compound  theory  superconducting critical temperature from the anisotropic Eliashberg equations with spin-orbit interaction [K]
NiAs-type RhBi  anisotropic Eliashberg theory in PBEsol, with spin-orbit coupling  4.9